DFT results

| formula | space group | functional | result |
|---|---|---|---|
| HfRh4Al3 | R-3m | r²SCAN | Hf 5d partial density of states at the Fermi level per eV per Hf atom 0.44; Rh 4d partial density of states at the Fermi level per eV per Rh atom 0.58; Al 3p partial density of states at the Fermi level per eV per Al atom 0.25 |
| C26H48Cl2P2Pd | P1 | r²SCAN+rVV10 | C44 8.1 GPa; C55 7.4 GPa; C66 4.9 GPa; C14 0.4 GPa; C15 0.1 GPa; C16 1.4 GPa |